transition state of oxygen in-diffusion at the (111) surface of palladium, O loading 5.0 atoms/nm² (3 per cell), one atom—the most weakly bound—between its preferred sites ≤ 2.15 Å and 2.15–4.3 Å deep, rest of the layer on the surface by rev-vdW-DF2 => vertical position of O above the clean surface's outermost atoms -1.97 Å, O–Pd NN distance 1.89 Å, distance from O to its nearest O neighbor in the adlayer 3.15 Å, q_Bader(O) -0.72 e
O incorporated interstitially just under the mixed Co–Si termination of CoSi2(110), energetically most favourable site up to 2.15 Å into the slab, at 1.2 O atoms per square nanometre by rev-vdW-DF2 => vertical position of O above the clean surface's outermost atoms -1.98 Å, O–Si NN distance 1.69 Å, O–Co NN distance 1.95 Å, q_Bader(O) -1.55 e
the transition state for diffusion of O into the Al-terminated NiAl(100) surface, the most weakly bound atom of an adsorbed layer of 10.6 O atoms/nm² (7 per cell), with the others left on the surface, between its most stable site up to 2.15 Å deep and that 2.15 to 4.3 Å deep by rev-vdW-DF2 (remark: the layer reconstructs the surface, and other reconstructions may be lower; a whole plane shifted sideways, so it may depend on the slab's size; the saddle leads to a state with a displaced host atom) => vertical position of O above the clean surface's outermost atoms -2.43 Å, O–Al NN distance 1.89 Å, O–Ni NN distance 2.08 Å, distance from O to its nearest O neighbor in the adlayer 4.27 Å, q_Bader(O) -1.65 e